First-principles data

With LDA, we obtain for ordered SnS₀.₅Se₀.₅ [Amm2] (in the unit cell of Pb₂SSe) (remark: doubtful: the gap is so narrow that the bands may be inverted) a directionally averaged hole effective mass (harmonic mean) of 0.079 mₑ.